Compound	Space group	measured	Functional	Result
Na2As2Se3S	P1	-	DFT-HSE06	calculated smallest direct gap 1.90 eV
Ba3Se7Th	Imm2, #44	-	DFT-HSE06	calculated smallest direct gap 1.86 eV
CaCu2S2	P-3m1	-	DFT-HSE06	calculated smallest direct gap 2.38 eV; crystallographic density D_x 4.40 g/cm³; decomposition energy (negative if stable) -7 meV per atom
chalcopyrite CuGaSe2	I-42d	band gap 1.72 eV (chalcopyrite), density 5.56 g/cm³ (chalcopyrite)	DFT-HSE06	calculated smallest direct gap 1.36 eV; crystallographic density D_x 5.46 g/cm³
HfTaN3	Pnma	-	DFT-HSE06	calculated smallest direct gap 2.18 eV
CuS2Y	P212121, #19	-	DFT-HSE06	calculated smallest direct gap 2.11 eV; crystallographic density D_x 4.44 g/cm³; decomposition energy (negative if stable) 44 meV per atom
AgGaI4	I-4	-	DFT-HSE06	calculated smallest direct gap 3.46 eV
ordered B2Se2.5S0.5	P21/c, #14	-	HSE06+D3	calculated smallest direct gap 2.74 eV; crystallographic density D_x 3.63 g/cm³; decomposition energy (negative if stable) 100 meV per atom
Cs2NaP7	P1, #1	-	DFT-r2SCAN	calculated smallest direct gap 2.48 eV
niobium tetrabromide	C2/m, #12	-	optB86b-vdW	calculated smallest direct gap 0.82 eV
magnesium selenide	P42/mnm, #136	MgSe (zincblende, F-43m): band gap 4.0 eV	DFT-HSE06	calculated smallest direct gap 3.64 eV
Pb2MgBr2F4	P4mm	-	DFT-HSE06	calculated smallest direct gap 4.51 eV
MgZn2Be2Se5	P1	-	r2SCANh	calculated smallest direct gap 3.68 eV; crystallographic density D_x 4.51 g/cm³; decomposition energy (negative if stable) 29 meV per atom
N2NaNb	R-3m, #166	-	DFT-HSE06	calculated smallest direct gap 2.22 eV
AuCdCsS2	Cccm, #66	-	DFT-HSE06	calculated smallest direct gap 3.21 eV
AgF6MoNa	P-31c, #163	-	r2SCAN+U	calculated smallest direct gap 1.81 eV